{"compound": "LaCu₂GeSi", "space_group": "I4mm", "system": "neutral Cu-on-La antisite defect, 25 atoms/cell", "method": "DFT-PBEsol", "density of states N(E) averaged over approximately E_F ± 0.4 eV [states/eV per atom]": 0.332}
{"compound": "Pt₂Si", "space_group": "P31m", "system": "Ca-for-Pt substitution (4-fold site), 1 out of 18", "method": "DFT-r2SCAN", "density of states N(E) averaged over approximately E_F ± 0.4 eV [states/eV per atom]": 0.289}
{"compound": "ZrCo₅", "space_group": "F4̄3m", "system": "neutral Zr monovacancy, 24 atoms/cell", "method": "DFT (LDA)", "density of states N(E) averaged over approximately E_F ± 0.4 eV [states/eV per atom]": 1.479, "spin polarisation of the electronic states near the Fermi level [%]": -66.27, "net spin magnetization integrated over the cell [Bohr magnetons]": 29.16, "maximum local spin moment [Bohr magnetons]": 1.792}
{"compound": "Al", "space_group": "I4/mmm", "system": "substitutional Mg, 1 out of 36", "method": "rev-vdW-DF2", "density of states N(E) averaged over approximately E_F ± 0.4 eV [states/eV per atom]": 0.379}
{"compound": "Zr₃Co₂Ga₄", "space_group": "P6̄", "system": "Mn-for-Co substitution (next to 3 Ga and 6 Zr), 1 out of 6", "method": "DFT-PBEsol", "density of states N(E) averaged over approximately E_F ± 0.4 eV [states/eV per atom]": 0.477}
{"compound": "Hf₂Zr₅TiC₄N₄", "space_group": "C2/m", "method": "DFT-r2SCAN", "density of states N(E) averaged over approximately E_F ± 0.4 eV [states/eV per atom]": 0.295, "mixing enthalpy with respect to R3̄m HfTi₃C₂N₂ and R3̄m HfZr₃C₂N₂ [meV per atom]": 21.68}
{"compound": "Ca2Pd6Ge3", "space_group": "P31m", "system": "neutral Ge-on-Pd antisite (10-fold site), 33-atom cell", "method": "HSE03", "density of states N(E) averaged over approximately E_F ± 0.4 eV [states/eV per atom]": 0.405}
{"compound": "TiCu₉In₂", "space_group": "R3̄m", "method": "DFT-r2SCAN", "density of states N(E) averaged over approximately E_F ± 0.4 eV [states/eV per atom]": 0.487}
{"compound": "Zr₂Si", "space_group": "I4/mcm", "system": "Ni-for-Si substitution, 1 out of 8", "method": "DFT (LDA)", "density of states N(E) averaged over approximately E_F ± 0.4 eV [states/eV per atom]": 0.757}
{"compound": "CaCo₃V₄O₁₂", "space_group": "Im3̄", "system": "neutral Co-on-vanadium antisite defect, 40 atoms/cell", "method": "DFT (LDA)", "density of states N(E) averaged over approximately E_F ± 0.4 eV [states/eV per atom]": 0.950, "spin polarisation of the electronic states near the Fermi level [%]": -49.05, "net spin magnetization integrated over the cell [Bohr magnetons]": 14.36, "maximum local spin moment [Bohr magnetons]": 1.797}
{"compound": "Hf4ZrS8Te2", "space_group": "P3m1", "method": "rVV10", "density of states N(E) averaged over approximately E_F ± 0.4 eV [states/eV per atom]": 0.256}
{"compound": "ScNi3Ga2", "space_group": "P63/mmc", "method": "DFT-HSE06", "density of states N(E) averaged over approximately E_F ± 0.4 eV [states/eV per atom]": 0.341}
{"compound": "La2RhAgBi4", "space_group": "P-4m2", "method": "BEEF-vdW", "density of states N(E) averaged over approximately E_F ± 0.4 eV [states/eV per atom]": 0.673}
{"compound": "Na₂AgPbCl₆", "space_group": "R3", "system": "neutral Cl monovacancy (site 2 of 2), 30 atoms/cell", "method": "r2SCAN+rVV10", "density of states N(E) averaged over approximately E_F ± 0.4 eV [states/eV per atom]": 0.259}
{"compound": "PdCr₂Te₄", "space_group": "I4₁/amd", "system": "neutral Te-on-Cr antisite defect, 28 atoms/cell", "method": "DFT-PBEsol", "density of states N(E) averaged over approximately E_F ± 0.4 eV [states/eV per atom]": 0.469, "spin polarisation of the electronic states near the Fermi level [%]": 22.71, "net spin magnetization integrated over the cell [Bohr magnetons]": 17.54, "maximum local spin moment [Bohr magnetons]": 2.789}
{"compound": "Fe₂B", "space_group": "I4/mcm", "system": "Ni-for-Fe substitution, 1 out of 16", "method": "DFT-PBEsol", "density of states N(E) averaged over approximately E_F ± 0.4 eV [states/eV per atom]": 0.844, "spin polarisation of the electronic states near the Fermi level [%]": -8.98, "net spin magnetization integrated over the cell [Bohr magnetons]": 25.2, "maximum local spin moment [Bohr magnetons]": 1.881}
{"compound": "A15 V3Sb", "space_group": "Pm-3n", "method": "MS0", "density of states N(E) averaged over approximately E_F ± 0.4 eV [states/eV per atom]": 0.614}
{"compound": "ZrTi₆N₇", "space_group": "I4/mmm", "method": "MVS", "density of states N(E) averaged over approximately E_F ± 0.4 eV [states/eV per atom]": 0.407}
{"compound": "Ti₂FeCoSb₂", "space_group": "I4̄2d", "system": "neutral Fe monovacancy, 24 atoms/cell", "method": "DFT-r2SCAN", "density of states N(E) averaged over approximately E_F ± 0.4 eV [states/eV per atom]": 0.271, "spin polarisation of the electronic states near the Fermi level [%]": -61.29, "net spin magnetization integrated over the cell [Bohr magnetons]": 1.998, "maximum local spin moment [Bohr magnetons]": 1.871}
{"compound": "Rh2Pd", "space_group": "I4/mmm", "system": "Ru substituting for Rh, 1 in 18", "method": "OFR2", "density of states N(E) averaged over approximately E_F ± 0.4 eV [states/eV per atom]": 1.570}
{"compound": "HfTi₃N", "space_group": "Pmn2₁", "system": "neutral Ti monovacancy (13-fold site), 30 atoms/cell", "method": "DFT-HSE06", "density of states N(E) averaged over approximately E_F ± 0.4 eV [states/eV per atom]": 0.523}
{"compound": "Y₃Sn₃Ge", "space_group": "Cmcm", "method": "SG4", "density of states N(E) averaged over approximately E_F ± 0.4 eV [states/eV per atom]": 0.408}
{"compound": "Ca4MgGa3", "space_group": "P4/mmm", "method": "TM", "density of states N(E) averaged over approximately E_F ± 0.4 eV [states/eV per atom]": 0.480}
{"compound": "CaMgPd", "space_group": "Pnma", "method": "TM", "density of states N(E) averaged over approximately E_F ± 0.4 eV [states/eV per atom]": 0.424}